Simulation summary

* HfAgSi in P-6m2: r²SCAN unscreened plasma energy of free electrons 2.94 eV, least unscreened plasma energy over polarisations 2.59 eV, lowest plasmon 15.29 eV, sunlight absorbed by an opaque piece 46 %, daylight through a 10 nm film 22 %, width of hyperbolic range 0.00 eV